Crystal, Symmetry, Case, Method, Remark, Result
Al2Se2Te, I41md, -, hybrid DFT (HSE06), -, theoretical largest energy gap near the Fermi level 3.331 eV; theoretical HOMO-LUMO gap 3.331 eV
Nb11Ta, -, "(001) film, t ≈ 15 Å, outermost Nb atoms replaced with W", vdW-DF3-opt1, -, theoretical bandgap 0.00 eV
monoclinic AlGa7P8, No. 6, "neutral P vacancy (site 3 of 6), calculated in a cell of 32 atoms", DFT-PBEsol, -, theoretical largest energy gap near the Fermi level 0.952 eV; theoretical HOMO-LUMO gap 0.000 eV
tetragonal Pd3Mn2(101) slab, No. 139, 9.0 Å thin film, BLYP, not the ground state, total magnetic moment per atom 1.84 Bohr magnetons per atom
orthorhombic Zn2Cd2MgS5, No. 44, -, DFT (r2SCAN), -, electron band mass 0.21 m0
tetragonal Pt5Ba2Si, No. 107, -, rev-vdW-DF2, -, density of states within about 0.4 eV of the Fermi energy 0.385 states/eV per atom
monoclinic Be2CdZn5S4Te4, No. 8, -, DFT-PBEsol, -, average volume per atom 22.7 A^3/atom
tetragonal PdMg2(100) slab, No. 140, 9.5 Å thin film, PET-OMat-S (machine-learned potential), -, surface energy per unit area 1.11 J/m2
NaReF6, Fm-3m, "(110) surface, 8.9 Å film", hybrid DFT (HSE06), -, CBM depth below vacuum 6.02 eV
TaMoSi, Pnma, "(001) surface, 8.0 Å film", vdW-DF2, -, surface energy per unit area 1.87 J/m2
orthorhombic ZrCuNaTe3, No. 62, "Se atom occupying a Te lattice site (next to 2 Na and 3 Zr), 1 of 24 replaced", DFT (r2SCAN), -, a 14.63 angstrom; b 4.095 angstrom; unit cell dimension c 11.02 angstrom; mean dopant-site bond length (CN = 5) 2.954 angstrom; relative variation of the volume per atom -1.056 %
α-germanium, -, "substitutional Br, 1 of 54 replaced", DFT (r2SCAN), doubtful, substitutional energy 2.53 eV
orthorhombic Cd2BeO3, No. 36, -, r²SCAN+D3(BJ)-ATM, -, directionally averaged hole effective mass (harmonic mean) 1.360 m0
orthorhombic PtNi3La2Ge4, No. 21, "Si atom occupying a Ge lattice site (site 1 of 3), 1 of 12 replaced", DFT (r2SCAN), -, density of states within about 0.4 eV of the Fermi energy 0.573 states/eV per atom
orthorhombic Sn2PdLa(001) slab, No. 63, 6.9 Å thin film, hybrid DFT (HSE06), -, density of states within about 0.2 eV of the Fermi energy 0.705 states/eV per atom
monoclinic MoYN3, No. 15, -, HISS+SOC, -, theoretical Eg (direct) 3.639 eV
orthorhombic diyttrium tritelluride (Y2Te3), No. 70, "(100) surface, 8.6 Å thin film", DFT (r2SCAN), -, CBM depth below vacuum 4.01 eV
rhombohedral InCuSi2O6, No. 146, "Sb atom occupying a Si lattice site (site 1 of 2), 1 of 8 replaced", DFT (r2SCAN), doubtful: two programs disagree under PBEsol, substitutional energy 5.80 eV
orthorhombic Ti2NiO5, No. 63, "neutral O vacancy (next to 1 Ni and 2 Ti), calculated in a cell of 48 atoms", hybrid DFT (HSE06), doubtful, theoretical largest energy gap near the Fermi level 1.077 eV; theoretical HOMO-LUMO gap 0.486 eV; cell spin magnetic moment 10 μB; largest atomic spin magnetic moment 1.717 μB
orthorhombic AlIn2Sb3, No. 59, "neutral Al self-interstitial, 24-site supercell, all Δμ = 0 relative to the elemental phases", DFT (r2SCAN), doubtful: it includes the strain energy of another functional's geometry, formation enthalpy 1.24 eV
cubic RhKCs2F6(110) slab, No. 225, 9.6 Å thin film, DFT (r2SCAN), -, ionization potential (IP) 4.90 eV
A15 PdV3, -, "Ru atom occupying a vanadium lattice site, 1 of 24 replaced", DFT (r2SCAN), -, substitutional energy -0.24 eV
tetragonal Ni2NpGe2(100) slab, No. 139, 8.0 Å thin film, rVV10, not the ground state, density of states within about 0.2 eV of the Fermi energy 1.130 states/eV per atom; spin polarisation in the vicinity of the Fermi level 53.28 %; largest atomic spin magnetic moment 3.729 μB
monoclinic Sn3Ta2S7Se3, No. 8, -, r²SCAN+D3(BJ), -, theoretical bandgap 0.15 eV